DFT results

At the PBEsol level, MoAu3 (Pmmn) shows a calculated band gap of 0.00 eV.

At the LDA level, trigonal CaH2CdO2Cl2 (P3m1) shows a calculated band gap of 3.06 eV.